First-principles data

When ordered Ga0.5Al0.5N (Pmmn, orthorhombic) is calculated with PBE (remark: doubtful: it includes the strain energy of another functional's geometry), the enthalpy of formation is -0.61 eV per atom.

When Al2In5N7 (C2, monoclinic) is calculated with PET-OMat-S (machine-learned potential), the enthalpy of formation is -0.36 eV per atom.

When Ga3N2P (P3m1, trigonal) is calculated with PBEsol, the enthalpy of formation is -0.32 eV per atom.

We ran PBE+D3(BJ) on Ca6O4SSe (P-3m1, trigonal) and found that its enthalpy of formation is -2.64 eV per atom.

When Ca3AsI3 (Pm-3m) is calculated with PET-MAD-S 1.6 (machine-learned potential), the enthalpy of formation is -1.78 eV per atom.

When O6PbSrZr2 (Fm-3m, cubic) is calculated with PBEsol, the enthalpy of formation is -3.04 eV per atom.

We ran PBE on C2SiZr (P63mc, hexagonal) and found that its enthalpy of formation is -0.04 eV per atom.

When Cd8S3Se5 (P2/m) is calculated with TPSS (remark: doubtful: it includes the strain energy of another functional's geometry), the enthalpy of formation is -0.50 eV per atom.

We ran RPBE on CHfN2Zr2 (I4/mmm, tetragonal) (remark: doubtful: it includes the strain energy of another functional's geometry) and found that its enthalpy of formation is -1.39 eV per atom.

When ordered In0.4Ga0.6P (R3m, rhombohedral) is calculated with PW91, the enthalpy of formation is -0.32 eV per atom.

We ran rVV10 on NbV4Si3 (I4/mcm) (remark: doubtful: it includes the strain energy of another functional's geometry) and found that its enthalpy of formation is -0.42 eV per atom.

We ran r2SCAN on Ge2Si2V3W (Pm, monoclinic) and found that its enthalpy of formation is -0.12 eV per atom.

When ordered Hg0.5Zn0.5Se (P3m1, trigonal) is calculated with LDA, the enthalpy of formation is -0.41 eV per atom.

When SnO2 (cassiterite, P42/mnm) is measured, the formation enthalpy is -581 kJ/mol (298 K). We ran LDA on SnO2 (C2/c) and found that its enthalpy of formation is -1.53 eV per atom.

We ran r2SCAN on SSeTeZn3 (Imm2, orthorhombic) and found that its enthalpy of formation is -0.76 eV per atom.

We ran PBEsol on Co2IrRu (P4/mmm, tetragonal) and found that its enthalpy of formation is 0.08 eV per atom.

When CsAgO (I4/mmm) (started as I-4m2) is calculated with LDA, the enthalpy of formation is -0.89 eV per atom.

When HfN2Ta (P-6m2, hexagonal) is calculated with PBE, the enthalpy of formation is -1.33 eV per atom.

When AgScSe2 (I41/amd, tetragonal) is calculated with LDA (remark: doubtful: it includes the strain energy of another functional's geometry), the enthalpy of formation is -0.98 eV per atom.

When RbAlHf2S5O (Amm2) is calculated with PBE, the enthalpy of formation is -1.51 eV per atom.

We ran LDA on Ga6Ir6Mg (P6/mmm, hexagonal) (remark: doubtful: it includes the strain energy of another functional's geometry) and found that its enthalpy of formation is -0.27 eV per atom.

When GeNbSiZr (Pmm2, orthorhombic) is calculated with r2SCAN, the enthalpy of formation is -0.41 eV per atom.

When C2Hf3 (P63/mmc, hexagonal) is calculated with r2SCAN, the enthalpy of formation is -0.91 eV per atom.

When K2NbO6Ta (Pmm2, orthorhombic) is calculated with LAK (remark: doubtful: it includes the strain energy of another functional's geometry), the enthalpy of formation is -2.90 eV per atom.

When PbSi7C8 (R3m) is calculated with PET-OMAD-S (machine-learned potential), the enthalpy of formation is 0.06 eV per atom.

We ran PET-MAD-S 1.6 (machine-learned potential) on a two-dimensional (2D) nanosheet of SbScSe2Te2 and found that its enthalpy of formation is -0.62 eV per atom.

When CdCu4Se8Si2Zn (Pm, monoclinic) is calculated with PBE (remark: doubtful: it includes the strain energy of another functional's geometry), the enthalpy of formation is -0.38 eV per atom.

When MoSiY (P4/nmm, tetragonal) is calculated with r2SCAN (remark: doubtful: it includes the strain energy of another functional's geometry), the enthalpy of formation is -0.56 eV per atom.

When B4Pt5 (P63/mmc, hexagonal) is calculated with PBEsol, the enthalpy of formation is -0.07 eV per atom.

We ran SevenNet-l3i5 (machine-learned potential) on lithium gallate (Cmmm, orthorhombic) and found that its enthalpy of formation is -1.99 eV per atom.

When AlInN2 (R-3m) is calculated with PBE (remark: doubtful: it includes the strain energy of another functional's geometry), the enthalpy of formation is -0.32 eV per atom.

When CaCo2O6Sn (R32, rhombohedral) is calculated with BLYP (remark: doubtful: it includes the strain energy of another functional's geometry), the enthalpy of formation is -1.48 eV per atom.